Calculated properties

Task: estimate the GGA-PBE result for B3 Cr5 Nb1 (space group Pmma, #51).
Answer: net moment 0.00 μB per atom

Task: estimate the SCAN result for HfO2 (space group Pbcn) (remark: doubtful: it includes the strain energy of another functional's geometry).
Answer: energy of formation -3.90 eV per atom
When HfO2 (phase not stated) is measured, the formation enthalpy is -271.1 kcal/mol (298 K).

Q: What does GGA-PBE give for KBiO2 (space group R-3m) (on the lattice of RbBiO2)?
A: The mean distance to the nearest neighbour is 2.588 Å and the mean distance from the K site to its 6 nearest neighbours is 2.908 Å.

Task: estimate the GGA-PBE result for In1 N1 P1 Sc1 (space group P3m1, #156) (+0.75% biaxial strain parallel to (0001)).
Answer: strain normal to the (0001) plane -0.624 %

Task: estimate the PET-OMat-S (machine-learned potential) result for Al3 As1 Sb2 (space group P3m1, #156) (+1.5% axial strain in the [11-20] direction).
Answer: energy relative to the unstrained cell 1.439 meV/atom and uniaxial stress, positive in tension 1.118 GPa

Q: What does GGA-PBEsol give for Ag1 Cl2 Na1 (space group P4/mmm, #123) (+1.6% biaxial strain parallel to (110))?
A: The energy relative to the unstrained cell is 2.022 meV/atom and the mean in-plane stress, positive in tension is 1.040 GPa.

Q: What does GGA-PBE give for rock-salt argentous fluoride (remark: doubtful)?
A: The density of states within about 0.2 eV of the Fermi level is 0.135 states/eV per atom.

Q: What does PW91 give for θ-CuGa<sub>2</sub> (space group P4/mmm, #123) (-0.75% biaxial strain parallel to (001))?
A: The density of states within about 0.2 eV of the Fermi level is 0.258 states/eV per atom and the mean Fermi velocity is 10.79 10⁵ m/s.

Q: What does GGA-PBE give for Sr2TiSnO6 (space group I4/m)?
A: The energy of formation is -2.61 eV per atom.

Task: estimate the GGA-PBE result for Cu1 Rh2 (space group I4/mcm, #140).
Answer: energy of formation 0.28 eV per atom

Task: estimate the PET-MAD-S 1.6 (machine-learned potential) result for ordered MgSe<sub>0.8</sub>Te<sub>0.2</sub> (space group I-4m2, #119).
Answer: energy of formation -1.38 eV per atom

Task: estimate the GGA-PBE result for O9 Pb3 Sn1 Ti2 (space group P4/mmm, #123).
Answer: mean electron mass 0.74 electron masses

Task: estimate the PET-OMat-S (machine-learned potential) result for Ge3 Si2 Sn1 (space group I-4m2, #119) (+1% biaxial strain parallel to (001)).
Answer: lowest optical phonon at the zone centre (negative if imaginary) 61.94 cm⁻¹

Task: estimate the LDA result for Fe2 Pd1 Pt1 (space group Cmmm, #65) (in the Fe<sub>2</sub>PtNi lattice).
Answer: theoretical band gap 0.00 eV

Task: estimate the HSE06@PBE result for Zr3Si5C8 (space group P-4).
Answer: theoretical band gap 1.16 eV

Q: What does GGA-PBEsol give for an atomically thin sheet of GeTe (germanium(II) telluride)?
A: The electron affinity is 3.47 eV.